First-principles data

1. amorphous Hf2Si2O5N2, reaction Hf-N + NH3 → Hf-NH2 + H-N of one molecule with one Hf-N bond, at one 2.33 Å bond picked as typical, with the attacked Hf bonded to 6 O and 1 N, and the leaving N to 1 Si and 3 Hf at angles of 90°, 101° and 114° to the bond, with the molecule beside it, before it reacts: r2SCAN+rVV10 (remark: a learned potential made the glass; other bonds change too) Bader charge on the attacked Hf atom 2.67 e, Bader effective charge of the departing N atom -1.94 e, net atomic charge of the molecule's N from Bader analysis -1.24 e, QTAIM charge of the transferred H atom 0.41 e
2. HfO2 in non-crystalline form, reaction Hf-O + H2O → Hf-OH + H-O of one molecule with one Hf-O bond, at one 2.2 Å bond picked as typical, with the attacked Hf bonded to 6 O, and the leaving O to 4 Hf at angles of 99°, 102° and 105° to the bond, at the transition state: r2SCAN+rVV10 (remark: a learned potential made the glass; other bonds change too; the attacked bond doesn't fully break; a higher saddle may lie on the way) Bader charge on the attacked Hf atom 2.64 e, Bader effective charge of the departing O atom -1.38 e, net atomic charge of the molecule's O from Bader analysis -1.32 e, QTAIM charge of the transferred H atom 0.66 e